Simulation summary

W3SnS4Se4 (space group Pm), As substituting for S (site 1 of 4), 1 in 8
functional: HSE06+D3(BJ)
density of states within about 0.4 eV of the Fermi energy: 0.252 states/eV per atom

triclinic Ga<sub>3</sub>V<sub>2</sub>NbF<sub>18</sub> (space group No. 2)
functional: PBEsol
remark: doubtful
crystallographic density D<sub>x</sub>: 3.421 g/cc
unit-cell parameter a: 5.634 Å
lattice parameter b: 8.434 Å
length of lattice vector c: 8.623 Å
mean interatomic distance between vanadium and its 6 nearest neighbouring atoms: 1.806 Å

tetragonal Zn<sub>2</sub>AuMg (space group No. 119), (100) surface plane, film thickness 6.1 Å
functional: HSE06
remark: doubtful
work function: 4.0 eV

monoclinic V<sub>5</sub>As<sub>3</sub> (space group No. 15)
functional: HSE06
density of states within about 0.4 eV of the Fermi energy: 0.406 states/eV per atom

tetragonal RhZrMg<sub>2</sub> (space group No. 99), (110) surface plane, film thickness 4.6 Å
functional: r2SCAN
work function: 3.8 eV

cubic BiIn<sub>7</sub>Au<sub>4</sub> (space group No. 215)
functional: r2SCAN
unit-cell parameter a: 6.648 Å

monoclinic Fe<sub>13</sub>Si<sub>2</sub> (space group No. 12), (001) surface plane, film thickness 14.0 Å
functional: PBEsol
surface energy σ: 3.3 J m-2

monoclinic Zn<sub>2</sub>Hg<sub>2</sub>Cd<sub>3</sub>S<sub>7</sub> (space group No. 8), Ga<sub>Hg</sub> (site 1 of 2), 1 out of 6
functional: PBEsol
substitution energy E<sub>sub</sub>: -0.7 eV

ZnSr<sub>2</sub>PAs, thin (100)-oriented layer, thickness: approx. 14 Å, indexing: ordered cell, substitution: Bi for outermost P
functional: PBEsol+D3(BJ)
density of states within about 0.2 eV of the Fermi energy: 0.321 states/eV per atom

cubic AlMoSr<sub>2</sub>O<sub>6</sub> (space group No. 225), neutral O<sub>i</sub>, vs. pure elements, 40 atoms/cell
functional: rev-vdW-DF2
remark: doubtful: it includes the strain energy of another functional's geometry
E<sub>form</sub>: 0.9 eV

monoclinic Sn<sub>2</sub>Zn<sub>6</sub>Sc<sub>6</sub>Si (space group No. 12)
functional: PET-OMat-S (machine-learned potential)
E<sub>f</sub>: -0.4 eV/atom

GeSe (space group R-3m), sheet, 3 layers
functional: r²SCAN+rVV10
avg. NN distance r<sub>NN</sub>: 2.543 Å
vertical height h between the lowest and highest atoms: 9.247 Å
average interlayer distance d: 3.936 Å

tetragonal Ni<sub>2</sub>ZrSi<sub>2</sub> (space group No. 139), Ru<sub>Si</sub>, 1 out of 10
functional: r2SCAN
density of states within about 0.4 eV of the Fermi energy: 0.580 states/eV per atom

monoclinic Sn<sub>2</sub>PtLa<sub>2</sub> (space group No. 12), (010) surface plane, film thickness 7.0 Å
functional: HSE06
remark: doubtful: it includes the strain energy of another functional's geometry
surface energy σ: 1.2 J m-2

triclinic V<sub>2</sub>CuF<sub>12</sub> (space group No. 2), 2D slab, 1-layer
functional: r²SCAN+D3(BJ)
avg. NN distance r<sub>NN</sub>: 1.787 Å
vertical height h between the lowest and highest atoms: 7.123 Å
unit-cell parameter a: 4.868 Å
lattice parameter b: 5.170 Å

hexagonal Zr<sub>5</sub>Sb<sub>3</sub>Se (space group No. 193), Bi<sub>Sb</sub>, 1 out of 12
functional: vdW-DF-cx
density of states within about 0.4 eV of the Fermi energy: 0.607 states/eV per atom

anti-rutile dititanium nitride, W<sub>Ti</sub>, 1 out of 16
functional: PBEsol
density of states within about 0.4 eV of the Fermi energy: 0.494 states/eV per atom

cubic Zn<sub>2</sub>Ta<sub>3</sub>N (space group No. 213), C<sub>N</sub>, 1 out of 4
functional: r2SCAN
substitution energy E<sub>sub</sub>: 1.4 eV

orthorhombic ordered W<sub>0.5</sub>Mo<sub>0.5</sub>Rh (space group No. 25), neutral V<sub>W</sub>, 32 atoms per supercell
functional: PBEsol
density of states within about 0.4 eV of the Fermi energy: 0.849 states/eV per atom

orthorhombic Zn<sub>2</sub>Hg<sub>3</sub>SeTe<sub>4</sub> (space group No. 44), neutral V<sub>Hg</sub> (site 3 of 3), vs. pure elements, 30 atoms/cell
functional: PET-OMat-S (machine-learned potential)
E<sub>form</sub>: 1.2 eV

2H-copper(I) aluminate, As<sub>Al</sub>, 1 out of 8
functional: r²SCAN+rVV10
remark: doubtful: it includes the strain energy of another functional's geometry
substitution energy E<sub>sub</sub>: 8.0 eV

tetragonal GaTlLi<sub>2</sub>Se<sub>4</sub> (space group No. 82), neutral Ga<sub>Tl</sub>, vs. pure elements, 64 atoms/cell
functional: HSE06
E<sub>form</sub>: -1.2 eV

tetragonal In<sub>5</sub>NP<sub>4</sub> (space group No. 82), neutral In<sub>P</sub>, 30 atoms per supercell
functional: HSE06
calculated largest eigenvalue gap in the neighborhood of the Fermi level: 0.312 eV
calculated gap between the highest occupied and lowest unoccupied levels: 0.299 eV

triclinic CdCu<sub>2</sub>SiSe<sub>2</sub>Te<sub>2</sub> (space group No. 1)
functional: r2SCAN
volume: 25 Å3/atom